Computed values

[scalar-relativistic ωB97M-V] single gas-phase pair of neutral Cl and Lu atoms, lowest-energy state found, classical scattering from the repulsive branch, as a function of c.m. collision energy (remark: not checked against measurements): σ_MT(E = 100 eV) = 4.15 Å², σ_MT(E = 300 eV) = 2.53 Å², σ_MT(E = 1000 eV) = 1.33 Å², σ_MT(E = 3000 eV) = 0.688 Å²
[PBE0-D3(BJ)//ωB97X-D3(BJ)] ion-pair production in the gas phase (e + MnI(CO)2 → Mn(CO)2⁺ + I⁻ + e) (remark: not checked against measurements): thermodynamic threshold (T = 0 K) = 6.64 eV
[LAK on r²SCAN geometries] a-In–Ga–Zn–O with cation ratio In:Ga:Zn = 2:2:1, Ga atom (bonded to 4 O at 1.82 to 1.88 Å) (the lower in coupling of 2 such), quenched sample no. 8, free of defects (remark: such values missed their lab check; a learned potential made the glass): C_Q(⁷¹Ga) = 14.2 MHz
[r2SCAN] Al-decorated O vacancy (2 adjacent Hf replaced with 2 Al) in the vicinity of the a-HfO2-on-a-In2O3 interface, within non-crystalline HfO2, 1.0 Å from interface no. 1 (remark: one site in one model; shallow levels aren't counted): thermodynamically stable charge state with E_F at the valence band maximum of amorphous In2O3 = 2 e, equilibrium defect charge in the n-type limit, E_F = E_C of amorphous In2O3 = 0.00 e
[PBEsol ΔSCF on r²SCAN+rVV10 geometries] amorphous Al2O3 surface with OH at an areal density of 7.2 nm⁻², C atom (bonded to 3 H and N) of intact adsorbed HNEtMe, 0.90 nm⁻² coverage (remark: one small patch, and a learned potential made the glass; the surface is metastable, as it has a lower form): C 1s core-electron binding energy (CEBE) from the adsorbate-free substrate's vacuum level on a scale anchored to one measured line = 291.26 eV
[r2SCAN] polar orthorhombic (Pca21) HfO2 with Ce on 6.25% of the cation sites, (111) film at -3% biaxial strain, one quasi-random Hf30Ce2O64 cell, uniform polarization reversal with the polar and spacer layers swapping roles (remark: not checked against measurements): ferroelectric switching barrier = 24.8 meV per formula unit, energy of the switched state referenced to the as-built state, dopants staying on the same sites = 0.0 meV per formula unit, spontaneous polarization P_s (half the switched charge along c) = 53.5 μC/cm2
[r²SCAN+rVV10] bare Ru(0001), band of the antisymmetric Ru-S stretch of S bonded to C and three Ru (one mode per cell) at the reacting site after the step EtSH → SEt* + H* (EtSH dissociates at a bond to H), 1.0 nm² cell (remark: the product may have lower forms): d_avg of the bonds involved in the stretching mode = 2.292 Å, Cartesian force constant of the bonded pair projected onto the bond axis = 7.9 eV/Å², weight of the assigned motion in the band = 71 %
[r2SCAN] diamond (C), interstitial Mg (remark: this charge state isn't settled): nearest-neighbour Mg–C distance, charge state -1 = 1.81 Å, nearest-neighbour Mg–C distance, charge state -2 = 1.80 Å
[DD-r²SCAN] Si, substitutional Tl impurity, μ_tot(q = 0) = 1 μB, μ_tot(q = -1) = 0 μB: mass-weighted displacement ΔQ between charge states 0 and -1 = 1.57 amu^½ Å, largest atom displacement on changing charge state, 0/-1 = 0.09 Å
[RPBE//rev-vdW-DF2] SiI3* on Si-terminated TiSi(210) (cell axes b < c < a) (remark: the same calculation in rev-vdW-DF2 missed its lab check; an adsorbate has partly split; some starts fell apart, so it may be short-lived): formation energy relative to HI(g), SiH4(g) and H2(g) = -2.59 eV
[ωB97M-V//ωB97X-D3(BJ)] gaseous MoCpMe⁺, cation of: (cyclopentadienyl)(methyl)molybdenum: spin multiplicity of the ground state = 4
[r2SCAN] Ti in the symmetric tilt Σ3(112)/[1-10] GB of fcc Cu, solute on a boundary-plane Cu site, areal density one per 0.63 nm² (remark: this method missed its lab check): energy of the segregated solute minus that of the solute on a substitutional site in bulk Cu = -0.01 eV
[HSE06] ZrSiO4 [I41/amd], vacancy of Si, charge -1, spin 1/2, about C1 symmetry, nucleus: Zr with 8 O at 1.95 to 2.37 Å, 4.3 Å from the atom with the most spin (remark: the state is in doubt): quadrupolar coupling constant of ⁹¹Zr = -44.3 MHz, quadrupolar asymmetry parameter η_Q = 0.55, spin density integrated over the atom's Voronoi cell = 0.002 electrons, s contribution to the site's PAW-sphere spin magnetisation = 0.001 electrons, N_d↑ − N_d↓ in the atom's PAW sphere = 0.002 electrons
[r²SCAN-D4//ωB97X-D3(BJ)] gas-phase dissociative ionization e⁻ + GaMe2(SiMe3) → GaMe2 + SiMe3⁺ + 2 e⁻ (remark: not checked against measurements): thermodynamic threshold (T = 0 K) = 9.04 eV
[r²SCAN with HSE06 band edges] anatase (TiO2), Bi on the Ti site (remark: this method missed its lab check): maximum stable charge state = 1 e, lowest value of q among the stable charge states = -1 e
[HSE06 on r²SCAN geometries] a-In–Ga–Zn–O with cation ratio In:Ga:Zn = 1:1:4, Ga atom (bonded to 4 O; 3.69 Å from the defect) at an O vacancy holding one H (charge -1; as H on metal; the missing O was bonded to 1 In, 1 Ga and 1 Zn; nearest metals Ga at 2.0 Å, In at 2.1 Å, Zn at 2.4 Å, In at 3.2 Å and Zn at 3.5 Å) (remark: such values missed their lab check; a learned potential made the glass; it may ionize in a larger cell; metals trap two of the electrons, and in HSE06 such forms are almost never as stable as charge +1): C_Q(⁷¹Ga) = 11.5 MHz
[scalar-relativistic r²SCAN] an isolated pair of neutral Al and As atoms, lowest electronic state found, classical scattering by the repulsive part of the potential, Al striking As at rest, by laboratory energy (remark: not checked against measurements): elastic stopping cross section at 136 eV = 167 eV Å², elastic stopping cross section at 408 eV = 290 eV Å², elastic stopping cross section at 1360 eV = 490 eV Å², elastic stopping cross section at 4080 eV = 676 eV Å²
[HSE06 ΔSCF on r²SCAN+rVV10 geometries] surface-hydroxylated m-HfO2(-111) (2.3 OH_t and 2.3 OH_br per nm²), C atom (bonded to 2 H, C and S) of intact adsorbed BuSH, 0.76 nm⁻² coverage (remark: not checked against measurements): core-level C 1s binding-energy shift (relative to C bonded to 2 H, C and S in gaseous BuSH) = -0.74 eV
[PBEsol ΔSCF on r²SCAN+rVV10 geometries] trimethylsilylated α-cristobalite SiO2(101) (2.4 OSiMe3/nm², 2.4 OH/nm²), surface Si atom (bonded to O and 2 C, and to Cl of the adsorbate; 1.4 Å below the adsorbate-free surface's top heavy atom) beside reacted BCl3 (split into CH3BCl2 (with CH3 from the slab, with no bond to the surface) and Cl (on Si)), 0.61 nm⁻² coverage (remark: its lab check passed, but had no case like this; one of several forms of this termination; other products may be lower): Si 2p3/2 core-electron binding energy (CEBE) from the adsorbate-free substrate's vacuum level on a scale anchored to one measured line = 106.55 eV, Si 2p3/2 core-level shift with respect to the substrate line = -1.03 eV
[r²SCAN + Boltzmann transport with a constant mean free path] cubic RhZn [Pm-3m, No. 221], r2SCAN-relaxed structure (remark: this method missed its lab check): single-band carrier concentration at 295 K from the absolute value of the mean R_H = 3.93 ×10²² cm⁻³, Hall mobility per nm of mean free path at 295 K = 2.16 cm²/Vs
[PBEsol + Boltzmann transport with electron-phonon scattering] full-Heusler Au2ScAl (remark: the same calculation in r2SCAN missed its lab check on Hall coefficients for a constant mean free path; the phonons aren't converged): ordinary Hall coefficient for ω_cτ ≪ 1 at 295 K (R_H < 0 for electrons) = 0.750 ×10⁻¹⁰ m³/C, phonon-limited μ_H(295 K) = 1.9 cm²/Vs
[r2SCAN] Σ25 (534)[11-2] symmetric tilt grain boundary in CsCl-type NiAl: closest Al-Al approach = 2.65 Å, nearest-neighbor Al-Ni distance (shortest) = 2.30 Å, closest Ni-Ni approach = 2.39 Å
[r2SCAN] O vacancy in a stack of orthorhombic Hf0.5Zr0.5O2 between TiN(111) electrodes, interface 2, 1.4 Å from the electrode's outermost plane, site bonded to 2 Hf and 3 Ti, 6.3×10¹³ /cm² (remark: one site in one model; the oxide holds a little charge at the Fermi level; only its sign was checked against measurements): shift in electron barrier height (positive if the EWF increases) = 0.01 eV
[PBEsol + Boltzmann transport with a constant mean free path] monoclinic La4B4Cl5 [C2/m, No. 12], r2SCAN-relaxed structure, b < c < a (remark: not checked against measurements): transverse Lorentz-force magnetoresistance Δρ/ρ (mean over three axes, B × MFP = 100 T nm) = 1.9 %, transverse Lorentz-force magnetoresistance Δρ/ρ (mean over three axes, B × MFP = 1000 T nm) = 70 %, three-axis-averaged longitudinal orbital magnetoresistance at Bλ = 100 T·nm = 1.3 %, three-axis-averaged longitudinal orbital magnetoresistance at Bλ = 1000 T·nm = 29 %
[optB88-vdW on rev-vdW-DF2 geometries] clean monoclinic WO3(001), ordered monolayer of the phosphonic acid C12H24F3O3P (R-PO(OH)2 → RPO3H* + H*, R = 12,12,12-trifluorododecyl, H* on a surface anion), molecules packed at 3.69 per nm², 2 to a cell (remark: this kind of calculation missed its lab check; such changes were mostly too negative; protons moved, so the layer isn't quite the equation's product): coating-induced vacuum level shift without band bending = -0.75 eV
[HSE06 on r²SCAN geometries] amorphous indium gallium oxide with an atomic In:Ga ratio of 3:1, In atom (bonded to 5 O; to 6 O without the defect; 2.41 Å from the defect) at an O vacancy (charge +2; the missing O was bonded to 3 In and 1 Ga; nearest metals In at 2.4 Å, In at 2.4 Å, In at 2.7 Å, Ga at 3.0 Å and Ga at 3.5 Å) (remark: such values missed their lab check, which had only other elements; a learned potential made the glass; includes a lasting rearrangement of the glass): C_Q(¹¹⁵In) = -260 MHz
[rev-vdW-DF2] surface-bound atomic sulfur on molybdenum (110), 1.8 S/nm², most stable site (remark: this method missed its lab check on pure metals): adsorption energy of S relative to H2S(g) − H2(g) (negative = exothermic) = -3.10 eV
[LAK on r²SCAN geometries] a-InGaZnO4 (cooling rate 270 K/ps), O atom (bonded to 1 In and 2 Ga; 3.81 Å from the defect) at interstitial H (charge -1; as a hydroxyl; nearest metals Ga at 2.3 Å, Ga at 2.8 Å, In at 3.3 Å, In at 3.3 Å and In at 3.6 Å) (remark: such values missed their lab check; a learned potential made the glass; metals trap two of the electrons, and in HSE06 such forms are almost never as stable as charge +1): ¹⁷O quadrupole coupling constant (C_Q) = 5.04 MHz
[optB88-vdW//rev-vdW-DF2] Cl loss from adsorbed MoO2(NH2)Cl2 to give MoO2(NH2)Cl* and Cl* on β-Mo2N(001) with Mo/N termination (remark: this method puts whole depositions too far uphill): reaction energy relative to isolated adsorbed species, without coadsorbate interactions = -1.16 eV
[RPBE//r²SCAN+rVV10] Pt(111), with a quarter layer of O in fcc hollows (2×2), etch step *Pt + *OH + HF(g) → *Pt-F + H2O(g) (HF turning OH into H2O; once the site has reacted with 1 HF), 1.07 nm² cell (remark: not checked against measurements; its electronic state is in doubt): E_ads before reaction (negative = bound) = -0.04 eV, energy change of reaction, separated reactants to products after desorption = 0.19 eV, E_rxn at the best site found, isolated reactants to isolated products = 0.12 eV, reaction energy with products still adsorbed, relative to the separated reactants = -0.49 eV, product desorption energy = 0.69 eV
[scalar-relativistic CCSD(T)] single gas-phase pair of neutral Be and Ag atoms, lowest electronic state found, relative to the separated-atom limit (remark: not checked against measurements): interaction energy at a separation of 0.125 Å = 8637.6 eV, interaction energy at a separation of 0.15 Å = 6267.7 eV, interaction energy at a separation of 0.2 Å = 3709.4 eV, interaction energy at a separation of 0.25 Å = 2386.7 eV, interaction energy at a separation of 0.3 Å = 1581.5 eV, interaction energy at a separation of 0.35 Å = 1077.6 eV
[r²SCAN+rVV10] (100)-(2×1) Si0.5Ge0.5 with one F on each dimer atom, etch step F2(g) → F (on a further Si) + F (on its neighbour Ge and a further Si), with the surface's Ge-Si parted (the first reaction of F2 near the Ge-Ge back bond of (*Ge)GeF3; once the site has reacted with 2 F2), lateral cell area of 1.22 nm² (remark: one random arrangement of the alloy; the saddle may be that of another motion): change in zero-point energy from the adsorbed state to the transition state = -0.01 eV, difference in zero-point vibrational energy between the transition state and the separated reactants = 0.02 eV